First-principles data

Calculations on ordered Mg3In0.5Al0.5 (Amm2) with LDA (remark: doubtful) yield an electronic DOS in a window of about ±0.2 eV centered on the Fermi energy of 0.472 states/eV per atom.
With BLYP, we obtain for Hf2Nb2Al3 (P6/mmm) an electronic DOS in a window of about ±0.2 eV centered on the Fermi energy of 0.864 states/eV per atom.
With rMS-RPBEl, we obtain for CoFeB2 (Amm2) (remark: doubtful) an electronic DOS in a window of about ±0.2 eV centered on the Fermi energy of 0.371 states/eV per atom, a mean magnitude of the group velocity on the Fermi surface of 2.441 10⁵ m/s, a spin polarisation of the electronic states near the Fermi level of 30.45 % and a maximum local spin moment of 1.012 μB.
With r²SCAN, we obtain for AlRh2NiC (P4/mmm) an electronic DOS in a window of about ±0.2 eV centered on the Fermi energy of 0.643 states/eV per atom.
With GAM, we obtain for Au6BSn2 (Fm-3m) an electronic DOS in a window of about ±0.2 eV centered on the Fermi energy of 0.325 states/eV per atom, a GH of 17.27 GPa, a VRH Young's modulus of 48.30 GPa, a second-order elastic constant C11 of 104.1 GPa, a second-order elastic constant C12 of 66.87 GPa and a second-order elastic constant C44 of 16.42 GPa.
Calculations on BeGaB (F-43m) with vdW-DF2 yield an electronic DOS in a window of about ±0.2 eV centered on the Fermi energy of 0.064 states/eV per atom, a GH of 60.96 GPa, a VRH Young's modulus of 156.8 GPa, a second-order elastic constant C11 of 267.7 GPa, a second-order elastic constant C12 of 49.30 GPa and a second-order elastic constant C44 of 40.40 GPa.
Calculations on ordered Hf0.5Zr0.5N (R-3m) with LDA yield an electronic DOS in a window of about ±0.2 eV centered on the Fermi energy of 0.304 states/eV per atom, a mean magnitude of the group velocity on the Fermi surface of 8.943 10⁵ m/s and an energy relative to the P63/mmc phase of 25.05 meV per atom.
Calculations on Ca2Au3Ga (Pmm2) with PBEsol (remark: doubtful) yield an electronic DOS in a window of about ±0.2 eV centered on the Fermi energy of 0.481 states/eV per atom.
Calculations on SrCu2Ga (C2/m) with PBEsol yield an electronic DOS in a window of about ±0.2 eV centered on the Fermi energy of 0.477 states/eV per atom and a mean magnitude of the group velocity on the Fermi surface of 6.248 10⁵ m/s.
With LDA (VWN), we obtain for Ti5Mo3 (Pmm2) an electronic DOS in a window of about ±0.2 eV centered on the Fermi energy of 1.540 states/eV per atom.
With HSE06, we obtain for Au2PdSn (I-4m2) an electronic DOS in a window of about ±0.2 eV centered on the Fermi energy of 0.318 states/eV per atom and a mean magnitude of the group velocity on the Fermi surface of 10.18 10⁵ m/s.
Calculations on ScNi2In (Fm-3m) with r²SCAN yield an electronic DOS in a window of about ±0.2 eV centered on the Fermi energy of 0.588 states/eV per atom, a mean magnitude of the group velocity on the Fermi surface of 5.105 10⁵ m/s, a free-carrier plasma energy averaged over all directions of 5.373 eV and a ρ0λ averaged over transport directions of 9.194 10⁻¹⁶ Ω m².